diffusion of the interstitial H along the Σ3 (112)[1-10] symmetric tilt grain boundary in L12 Al3Sc
functional: PBEsol
remark: not checked against measurements
migration barrier (along [1-10]): 0.52 eV
migration barrier (along [11-1]): 0.69 eV
migration barrier in the easiest direction minus the bulk's: 0.32 eV
migration barrier in the easiest direction minus the bulk's, plus the segregation energy: -0.37 eV

cubic ZnS, migration of the arsenic interstitial, path: the lowest for long-range travel, charge -1
functional: HSE06
remark: not checked against measurements
migration barrier: 0.54 eV

hexagonal Ta₂AlC (No. 194), migration of the nickel interstitial
functional: optB86b-vdW on r²SCAN geometries
remark: not checked against measurements
migration barrier (within the (001) plane): 0.93 eV
upper bound on the migration barrier (in all three dimensions): 7.11 eV
solution energy at the highest saddle (against bulk Ni): 0.90 eV

diffusion of the pair of substitutional Mn and a vacancy on Ru sites along the Σ5 (310)[001] symmetric tilt grain boundary in CsCl-type RuAl
functional: RPBE
remark: not checked against measurements
migration barrier (along [001]): 1.22 eV

hexagonal Zr (No. 194), vacancy-mediated migration of indium, occupying the Zr lattice site, associated with a missing Zr atom
functional: r2SCAN
remark: not checked against measurements
migration barrier (within the (001) plane): 0.85 eV
upper bound on the migration barrier (in all three dimensions): 1.01 eV
top of the highest hop in which the guest moves (above the lowest guest-vacancy pair): 0.85 eV
solute-vacancy binding energy (positive if they attract): 0.06 eV

hexagonal MoC (No. 187), vacancy-mediated migration of manganese, occupying the Mo lattice site, associated with a missing Mo atom
functional: PBEsol on r²SCAN geometries
remark: not checked against measurements; activation energies built on it missed their lab check
migration barrier (within the (001) plane): 3.31 eV
upper bound on the migration barrier (in all three dimensions): 3.55 eV
top of the highest hop in which the guest moves (above the lowest guest-vacancy pair): 2.93 eV

diffusion of the interstitial C along the Σ11 (113)[1-10] symmetric tilt grain boundary in fluorite CoSi2
functional: PBEsol
remark: not checked against measurements
migration barrier (along [1-10]): 1.15 eV
migration barrier (along [33-2]): 2.28 eV

diffusion of the pair of substitutional Ta and a vacancy on Si sites along the (112)[1-10] symmetric tilt grain boundary in C11b MoSi2
functional: PBEsol
remark: not checked against measurements
migration barrier (along [1-10]): 3.72 eV
migration barrier (along [11-1]): 4.91 eV
migration barrier in the easiest direction minus the bulk's: 2.48 eV
migration barrier in the easiest direction minus the bulk's, plus the segregation energy: -0.35 eV

hexagonal NbSi₂ (No. 180), migration of the lithium interstitial
functional: optB86b-vdW on r²SCAN geometries
remark: not checked against measurements
migration barrier (along [100]): 1.12 eV
migration barrier (in all three dimensions): 1.39 eV
solution energy at the highest saddle (against bulk Li): 3.42 eV

rhombohedral perovskite LaAlO₃, migration of the potassium interstitial, path: the lowest for long-range travel, charge +1
functional: HSE06
remark: not checked against measurements
migration barrier: 1.43 eV

hexagonal NbN (No. 187), vacancy-mediated migration of tin, occupying the N lattice site, associated with a missing N atom
functional: optB86b-vdW on r²SCAN geometries
remark: not checked against measurements; an upper bound; activation energies built on it missed their lab check
migration barrier (within the (001) plane): 3.70 eV
upper bound on the migration barrier (in all three dimensions): 4.75 eV
top of the highest hop in which the guest moves (above the lowest guest-vacancy pair): 3.02 eV

WC (P-6m2), Ti migration by the interstitial mechanism
functional: r2SCAN
remark: not checked against measurements
migration barrier (within the (001) plane): 1.81 eV
upper bound on the migration barrier (in all three dimensions): 2.42 eV
solution energy at the highest saddle (against bulk Ti): 11.46 eV

tetragonal NbAl₃ (No. 139), vacancy-mediated migration of rhodium, occupying the Al lattice site, associated with a missing Al atom
functional: optB86b-vdW on r²SCAN geometries
remark: not checked against measurements; activation energies built on it missed their lab check
migration barrier (within the (001) plane): 1.66 eV
upper bound on the migration barrier (in all three dimensions): 1.76 eV
top of the highest hop in which the guest moves (above the lowest guest-vacancy pair): 1.66 eV

Ni2Al3 (P-3m1), Rh migration by the vacancy mechanism, on Ni's site, paired with a vacancy of Ni
functional: r2SCAN
remark: not checked against measurements; activation energies built on it missed their lab check
migration barrier (within the (001) plane): 2.75 eV
upper bound on the migration barrier (in all three dimensions): 2.82 eV
top of the highest hop in which the guest moves (above the lowest guest-vacancy pair): 2.75 eV

HfC (Fm-3m), Sb migration by the interstitial mechanism
functional: RPBE on r²SCAN geometries
remark: not checked against measurements
migration barrier (in all three dimensions): 4.45 eV
solution energy at the highest saddle (against bulk Sb): 13.81 eV
energy of the true interstitial above the lowest form, where it takes a host atom's site: 3.02 eV
migration barrier as a true interstitial, never resting on a host atom's site: 1.43 eV

hexagonal VN (No. 187), vacancy-mediated migration of calcium, occupying the V lattice site, associated with a missing V atom
functional: RPBE on r²SCAN geometries
remark: not checked against measurements; a structure wasn't relaxed in its final electronic state; activation energies built on it missed their lab check
migration barrier (within the (001) plane): 2.50 eV
upper bound on the migration barrier (in all three dimensions): 2.71 eV
top of the highest hop in which the guest moves (above the lowest guest-vacancy pair): 0.60 eV

cubic Nb (No. 229), vacancy-mediated migration of osmium, occupying the Nb lattice site, associated with a missing Nb atom
functional: PBEsol on r²SCAN geometries
remark: not checked against measurements
migration barrier (in all three dimensions): 2.05 eV
top of the highest hop in which the guest moves (above the lowest guest-vacancy pair): 2.05 eV
solute-vacancy binding energy (positive if they attract): 0.21 eV

diffusion of the pair of substitutional Sn and a vacancy on Cu sites along the (112)[1-10] symmetric tilt grain boundary in θ-CuAl2
functional: PBEsol
remark: not checked against measurements; the defect's lowest form includes an antisite, and might come apart; a path might leave an antisite behind; a lower path may exist
migration barrier (along [1-10]): 2.17 eV
migration barrier (along [11-1]): 2.17 eV
migration barrier in the easiest direction minus the bulk's: 0.72 eV
migration barrier in the easiest direction minus the bulk's, plus the segregation energy: 0.00 eV

hexagonal TiB₂ (No. 191), migration of the gold interstitial
functional: r2SCAN
remark: not checked against measurements
migration barrier (within the (001) plane): 2.81 eV
upper bound on the migration barrier (in all three dimensions): 3.43 eV
energy of the true interstitial above the lowest form, where it takes a host atom's site: 2.42 eV
migration barrier as a true interstitial, never resting on a host atom's site: 0.39 eV

orthorhombic TiSi₂ (No. 63), migration of the iron interstitial, a < c < b
functional: optB86b-vdW on r²SCAN geometries
remark: not checked against measurements; a structure wasn't relaxed in its final electronic state
migration barrier (along [100]): 3.64 eV
upper bound on the migration barrier (within the (010) plane): 3.94 eV
upper bound on the migration barrier (in all three dimensions): 3.94 eV
solution energy at the highest saddle (against bulk Fe): 3.61 eV

cubic ZrC (No. 225), vacancy-mediated migration of platinum, occupying the Zr lattice site, associated with a missing Zr atom
functional: r2SCAN
remark: not checked against measurements; a lower path may be missing; activation energies built on it missed their lab check
migration barrier (in all three dimensions): 5.55 eV
top of the highest hop in which the guest moves (above the lowest guest-vacancy pair): 4.11 eV

cubic Ni₃Si (No. 221), vacancy-mediated migration of manganese, occupying the Ni lattice site, associated with a missing Ni atom
functional: RPBE on r²SCAN geometries
remark: not checked against measurements; an upper bound; activation energies built on it missed their lab check
migration barrier (in all three dimensions): 0.93 eV
top of the highest hop in which the guest moves (above the lowest guest-vacancy pair): 0.63 eV

hexagonal TaN (No. 187), migration of the beryllium interstitial
functional: PBEsol on r²SCAN geometries
remark: not checked against measurements
migration barrier (within the (001) plane): 4.36 eV
upper bound on the migration barrier (in all three dimensions): 5.61 eV
solution energy at the highest saddle (against bulk Be): 7.40 eV

diffusion of the interstitial B in bulk MnP-type NiSi
functional: r2SCAN
remark: not checked against measurements
migration barrier: 0.95 eV